Simulation summary

According to PBEsol, Rh$_3$Zn$_2$In in P4/mmm has a resistivity ρ at 300 K of 4.3 uOhm cm. According to HSE06, ScCuAg$_2$ in P4mm has an average volume per atom of 17.5 Å3/atom.